Simulation summary

gaseous MoO2(OH)⁻, singlet, anion of: hydroxodioxomolybdenum by ωB97X-D3(BJ) => Hirshfeld charge on the Mo atom 0.34 e, Hirshfeld charge on each lone O on the central Mo -0.52 e, Hirshfeld charge on the hydroxo ligand -0.30 e
amorphous indium-zinc oxide (1:5 In:Zn), Zn atom (neighbours O at 1.94, 1.95 and 1.95 Å; nearest metal Zn at 2.81 Å; 2.3 Å from the defect) at an O vacancy (charge +1; the missing O was bonded to 4 Zn; nearest metals Zn at 1.8 Å, Zn at 2.1 Å, Zn at 2.3 Å, Zn at 2.6 Å and Zn at 3.6 Å) by LAK on r²SCAN geometries (remark: not checked against measurements; a learned potential made the glass; it may ionize in a larger cell; the isotropic part lacks core polarization; this form is never the stable one in HSE06) => isotropic ⁶⁷Zn hyperfine coupling 122 MHz, principal ⁶⁷Zn hyperfine value (smallest in size) 114 MHz, principal ⁶⁷Zn hyperfine value (middle in size) 116 MHz, principal ⁶⁷Zn hyperfine value (largest in size) 137 MHz